Cr$_{2}$MnAuN (space group Pmm2), Au-197 Mossbauer data by r2SCAN meta-GGA → QS(Au) 0.65 mm/s, main component V$_{zz}$ of the EFG tensor at Au 5.34 ×10²¹ V/m², asymmetry parameter of the electric field gradient at Au 0.98
Ba$_{8}$Au$_{4}$Zn (space group C2/m) by r2SCAN meta-GGA → density of states at the Fermi level with spin-orbit coupling 0.77 per eV per atom
V$_{7}$Ir (space group I4/mmm), Ir-193 Mossbauer data by r2SCAN meta-GGA → QS(Ir) 0.86 mm/s, main component V$_{zz}$ of the EFG tensor at Ir 5.55 ×10²¹ V/m², asymmetry parameter of the electric field gradient at Ir 0.00
amorphous Ti0.9La0.1O1.95 on GaN by r2SCAN meta-GGA (remark: a learned potential made the glass) → gate dielectric density 3.689 g/cm3, optical dielectric constant of the insulator 4.467
Sr3Ir2Ge4 (space group C2/m) by r2SCAN meta-GGA → main component V$_{zz}$ of the EFG tensor at Ir 8.01 ×10²¹ V/m², asymmetry parameter of the electric field gradient at Ir 0.78, magnitude of C$_{Q}$(Ir) 158 MHz, frequency of the uppermost Ir NQR line 86.7 MHz
Zr2AuZn (space group P4/mmm), 197Au Mössbauer spectrum by r2SCAN meta-GGA → QS(Au) -1.85 mm/s, main component V$_{zz}$ of the EFG tensor at Au -17.5 ×10²¹ V/m², asymmetry parameter of the electric field gradient at Au 0.00
non-crystalline Se$_{64}$Te$_{22}$Ga$_{14}$ by r2SCAN meta-GGA → low-frequency dielectric constant 14.495
monolayer BiOBr on In(001) by r2SCAN+rVV10 with HSE06 band edges (remark: this method failed a lab check: a barrier's change between two contacts, against spectra) → n-type Schottky barrier -0.456 eV
Sr$_{2}$AuSi (space group P2$_{1}$/m), Au-197 Mossbauer data by r2SCAN meta-GGA → QS(Au) 5.37 mm/s, main component V$_{zz}$ of the EFG tensor at Au 43.9 ×10²¹ V/m², asymmetry parameter of the electric field gradient at Au 0.99
Ca$_{2}$Mn$_{2}$C$_{2}$N (space group C2/m) by r2SCAN + spin-orbit coupling → orbital contribution to the Mn magnetic moment with spins oriented along [0.86 0 1] 0.014 μB, orbital magnetic moment of manganese with spins along the b axis 0.002 μB
interface between Co (0001) and AlPO$_{4}$ (10−12) by r2SCAN+rVV10 → interface spacing 1.81 Å
amorphous Be0.5Si0.5O1.09N0.27 on monolayer MoS2 by r2SCAN with hybrid band edges (remark: a learned potential made the glass; this method failed its lab check) → valence band lineup (MoS$_{2}$ measured from Be$_{0.5}$Si$_{0.5}$O$_{1.09}$N$_{0.27}$) 2.253 eV
Rb$_{3}$CuMn$_{2}$Cl$_{9}$ (space group C2/m) by r2SCAN+U shifted to the HSE06 gap → 589 nm absorption coefficient due to k-conserving transitions 15 per μm
Ti$_{4}$Fe$_{3}$Cu (space group P4/mmm) by r2SCAN meta-GGA → width of the magnon spectrum 481 meV
Zr$_{2}$IrAu (space group Amm2), Ir-193 Mossbauer data by r2SCAN meta-GGA → QS(Ir) 3.51 mm/s, main component V$_{zz}$ of the EFG tensor at Ir 21.7 ×10²¹ V/m², asymmetry parameter of the electric field gradient at Ir 0.54
a-Co$_{63}$B$_{25}$Zr$_{12}$ by r2SCAN meta-GGA (remark: a learned potential made the glass; the density missed its lab check) → mean coordination by solid-angle shells 11.705, mean bond length by solid-angle shells 2.462 Å